K2ClF (space group P4/mmm) was studied in PET-OMAD-S (machine-learned potential) (remark: doubtful: the cell and its end members may not have kept one structure), where its KCl–KF mixing energy (Fm-3m endmembers as reference) equals 99.44 meV per atom.